DFT results

When tetragonal BrCl5Cs2Ru in No. 107 (+0.75% strain applied along the [100] axis) is calculated with r2SCAN meta-GGA, the V/N is 31.0 Å³/atom.